* α-cristobalite SiO2(101) with 4.9 single silanols per nm², reaction O-MoCl4* + GeH4 → O-MoHCl3* + GeH3Cl (ligand swap with a co-reactant; following O-H* + MoCl5 → O-MoCl4* + HCl; the grafted Mo is bonded to one O of the surface), 1.63 nm² cell: HSE06-D3(BJ)//r²SCAN+rVV10 (remark: not checked against measurements) activation barrier (from the adsorbed state) 0.72 eV, transition-state energy (relative to the separated reactants) 0.53 eV, reverse barrier (from the adsorbed products) 0.90 eV, overall barrier (largest rise from any state to a later one, desorption included) 0.72 eV